formula & symmetry & system & theory & surface energy [J/m2] \\
\hline
(110) Ag2TeS3 surface & Cc & - & r²SCAN+rVV10 & 0.44 \\
(112) CuAu-ordered InGaSb2 surface & P-4m2 & - & r²SCAN+rVV10 & 0.59 \\
(201) Co2Rh surface & Pnma & - & GGA-PBEsol & 2.73 \\
cesium iodate (CsIO3) & R3m & (11-20) surface plane & r²SCAN & 0.25 \\
(001) SnNb2SbO7F surface & P2_1 & - & r²SCAN & 0.57 \\
BaV4O6 & P4/mmm & (100) surface & r²SCAN & 1.16 \\
Lu2Ta3ReRu8OsSn5 & P1 & (011) surface & r²SCAN & 2.28 \\
(0001) MnIrGa surface & P6_3/mmc & - & r²SCAN & 1.45 \\